hexagonal B8Nb3Zr [P6/mmm] by revTPSS => density of states within about 0.4 eV of the Fermi level 0.301 states/eV per atom
monoclinic ordered W0.5Mo0.5S1.5Se0.5 [Cm], isolated sheet, layer count 2 by DFT-PBE (remark: doubtful) => ionization energy 5.66 eV
tetragonal Al2GaIn3P6 [P-4m2], In_Al⁰, 24-atom supercell by DFT-HSE06 => calculated widest gap near the Fermi level 2.039 eV, calculated gap between filled and empty levels 2.039 eV
Nb8As5P3 [P1] by DFT-PBE => volume 17.1 Å³/atom
trigonal ordered GaTe0.25Se0.5S0.25 [P3m1], Se_S⁰, pure-element reservoirs, 32-atom supercell by PBE+D3(BJ) (remark: doubtful) => formation energy 0.20 eV
trigonal Al2GaP3 [P3m1], (11-20) surface plane, 5.8-Å-thick slab by WC (remark: doubtful: it includes the strain energy of another functional's geometry) => surface energy 1.01 J/m2
monoclinic C5Hf2Si3 [Cm], substitutional vanadium on the Hf site (site 1 of 2), 1/6 substitution by AM05 (remark: doubtful: the moment doesn't fit the electron count, so bands are partly filled on this k-mesh) => net spin moment of the cell 0.750 μB, largest spin moment on one atom 0.388 μB
Hf4SiCN2 [C2/m], neutral C interstitial, 24-atom cell, from the pure elements by revPBE (remark: doubtful: it includes the strain energy of another functional's geometry) => formation energy 0.81 eV
monoclinic Pb2Se2SnTe [C2/m] by AM05 => calculated gap between filled and empty levels 0.000 eV
brookite O2Ti [Pbca], (010) surface plane, 4.6-Å-thick slab by DFT-PBE => surface energy 0.59 J/m2; vs expt.: O2Ti (brookite, Pbca): mean surface energy 1 J/m² (calorimetry)
2H-S2Sn [P-3m1], isolated sheet, 1 layer thick by HSE06@PBE => calculated band gap 2.38 eV; vs expt.: S2Sn (P-3m1): band gap 2.27 eV (monolayer)
trigonal C5Mo2TaW2 [P3m1] by optB86b-vdW => density of states within about 0.4 eV of the Fermi level 0.294 states/eV per atom